Simulation summary

Q: What does DFT-r2SCAN give for a Zn atom (bonded to 3 O; to 4 O without the defect; 3.12 Å from the defect) at an O vacancy holding one H (charge +1; as H on metal; the missing O was bonded to 1 In and 3 Zn; nearest metals Zn at 1.9 Å, In at 1.9 Å, Zn at 2.0 Å, Zn at 3.1 Å and Zn at 3.2 Å) in low-density a-InGaZnO4 (ρ = 4.75 g/cm³) (remark: such values missed their lab check; a learned potential made the glass)?
A: The nuclear quadrupole coupling constant C_Q of ⁶⁷Zn is 46.6 MHz and the ηQ is 0.75.